First-principles data

Within r2SCAN, an O atom (bonded to 4 Zn; to 1 Ga and 3 Zn without the defect; 2.36 Å from the defect) at an O vacancy with one H 3.9 Å away (charge -1; as H on metal; the missing O was bonded to 1 Ga and 3 Zn; the metals nearest to the vacant site are Zn at 1.5 Å, Zn at 1.6 Å, Zn at 1.8 Å, Zn at 2.0 Å and Zn at 3.3 Å) in amorphous Ga-Zn oxide (Ga:Zn = 1:2) (remark: such values missed their lab check; a learned potential made the glass; metals trap two of the electrons, and in HSE06 such forms are almost never as stable as charge +1) is found to have a ¹⁷O NMR quadrupolar coupling parameter C_Q of -1.60 MHz and an EFG tensor asymmetry of 0.50.
Within PBE0-D3(BJ)/SMD//B3LYP-D4 with no outer waters, the aqueous conversion of [TiF4(OH)(H2O)]²⁻ (octahedral, doublet) to [TiF4(OH)]²⁻ (trigonal bipyramidal, doublet) (atom balance closed with H2O(liq)) (remark: not checked against measurements) is found to have a standard Gibbs free energy change at 25 °C of -6.8 kJ/mol.
RuO2 in P42/mnm (rutile-type structure, in tension along [001], other stresses relaxed) was studied in r2SCAN (remark: past the first instability in r2SCAN), where its ε_trans (⊥ load, ⊥ [100]) at ε_axial = +25% equals -4.6 %.
a single Br atom on free-standing monolayer 1H-MoS₂ with two S vacancies, one per face, as close together as possible (at its landing site) was studied in r²SCAN+rVV10, where its harmonic wavenumber ν̃ of the highest-frequency guest mode (rigid membrane) equals 179 cm-1, its ω_harm of the guest (2nd highest mode, fixed sheet) equals 177 cm-1 and its harmonic vib. freq. of the guest (3rd highest, fixed host) equals 174 cm-1.
Dissolved Os in HfN in Fm-3m (rich limits set by the pure elements or spontaneous vacancies, ignoring other compounds) was studied in r2SCAN (remark: not checked against measurements), where its equilibrium interstitial diffusion activation energy Q in the Hf-rich limit, measured from its lowest-energy site equals 6.01 eV and its equilibrium interstitial diffusion activation energy Q in the N-rich limit, measured from its lowest-energy site equals 6.89 eV.
O diffusion along the (11-23)[1-100] symmetric tilt grain boundary in hcp Ru was studied in r2SCAN (remark: this method missed its lab check), where its energy of substitutional O relative to the lowest-energy O configuration there equals 0.19 eV and its interstitial O energy relative to the most stable O site there equals 0.00 eV.
Within TASK, the S_N substitutional at a three-Ga-backed N dangling-bond site near a Si₃N₄/polar-face GaN interface (depth 1.0 Å in the GaN, N-polar (0001̄) face against Si₃N₄, interface 2) (remark: one site in one model; a metastable level in HSE06; the carrier is trapped on other atoms nearby; the same calculation in HSE06 missed its lab check) is found to have an energy of the +1/0 transition level relative to the valence-band edge of GaN of 0.43 eV.
Within rev-vdW-DF2, the band of the antisymmetric Mo-O stretch of O bonded to Ir and Mo (one mode per cell) at the reacting site after the step MoO2Cl2 → MoO2Cl* + Cl* on clean Ir(111) (cell area 1.0 nm²) (remark: such values missed their lab check in r2SCAN+rVV10; the product may have lower forms) is found to have a vibrational frequency in the harmonic approximation of 762 cm-1.